DFT results

Crystal; Symmetry; System; Theory; Remark; Result
Ga dangling bond (backed by three N) with Ge in place of the Ga near the interface of HfO2 on GaN(0001); -; in the GaN, 0.7 Å away from interface 1 with HfO2, gallium face (0001); TASK; "one site in one model; shallow levels aren't counted"; "stable defect charge at E_F − E_V = 0, with E_V that of GaN 2 e; favored charge state under n-type-limit conditions, E_F = E_C of GaN 0.00 e"
pristine Mo(110) slab; -; band of the symmetric N-H stretch of NH2 bonded to two Mo (one mode per cell) at the reacting site after the step NH3 → NH2* + H* (NH3 dissociates at a bond to H), A_cell = 1.1 nm²; r2SCAN+rVV10; "not checked against measurements; the product may have lower forms"; IR band intensity per simulation cell (electric field along the surface normal) 1.7 km/mol
monoclinic hafnium oxide; P21/c, monoclinic; S_O–Mg_Hf complex, 0 charge state, on the oxygen site with 3 hafnium neighbors between 2.04 and 2.14 Å; DFT-r2SCAN; -; "average Bader charge of 2 O atoms 3.2 Å from the defect center (lower-valued of 2 types at that distance) -1.35 e; Bader charge on a single O atom at 3.2 Å from the defect centre, the higher of 2 distinct values there -1.30 e; Q_O (Bader, single atom at r = 3.3 Å from the defect centre) -1.31 e; Q_Hf (Bader, single atom at r = 3.4 Å from the defect centre) 2.60 e; Q_O (Bader, single atom at r = 3.4 Å from the defect centre) -1.28 e; Q_O (Bader, single atom at r = 3.6 Å from the defect centre) -1.38 e"
OH-terminated amorphous InGaZnO4 (6.9 OH nm⁻²); -; band of the O-H stretch of weakly hydrogen-bonded OH bonded to In and Zn (one mode per cell) at the reacting site after the step O-H* + O-SiH2(NEt2)* → (O)2SiH2* + HNEt2 (earlier: SiH2(NEt2)2 binds at O-H and loses NEt2 as HNEt2), A_cell = 1.2 nm²; r2SCAN+rVV10; "such values missed their lab check in r2SCAN+rVV10; one small patch, and a learned potential made the glass; the product may have lower forms; rough for a hydrogen-bonded group"; anharmonic vibrational frequency in the Morse approximation 3524 cm⁻¹